r2SCAN meta-GGA gives LaPd3Zn9 [C2/m] a density of states at the Fermi energy of 0.46 per eV per atom.
r2SCAN meta-GGA predicts that V2H [I4_1/amd, tetragonal] has a density of states at the Fermi energy of 0.71 per eV per atom.
r2SCAN meta-GGA gives LaAu2As2 [Cmcm, orthorhombic] a density of states at the Fermi energy of 0.33 per eV per atom.
r2SCAN meta-GGA predicts that MnPd3Al2 [P4/mmm, tetragonal] has a density of states at the Fermi energy of 0.34 per eV per atom.